[MACE-MPA-0 (machine-learned potential)] ordered Al0.5Ga0.5O in Imm2 (remark: doubtful: it relaxed to a cell whose proportions differ from the given one's by over 8%): enthalpy of mixing ΔH_mix from the Immm end members GaO and AlO = -39.82 meV atom⁻¹